DFT results

hydroxylated α-cristobalite SiO2(101) surface with a single-silanol density of 4.9 OH/nm², etch step (*NH)3SiF + HF(g) + H2O(g) → (*NH)2SiF2 + *NH2 + H2O(g) (HF breaking the Si-N back bond, with H2O as the proton's relay; NH in place of three of the site's O neighbours), 1.63 nm² cell
functional: rev-vdW-DF2//r2SCAN+rVV10
remark: r2SCAN+rVV10 missed its lab check on barriers; a lower path may exist
activation barrier (from the adsorbed state): 1.17 eV
transition-state energy (relative to the separated reactants): -0.04 eV
reverse barrier (from an intermediate): 1.01 eV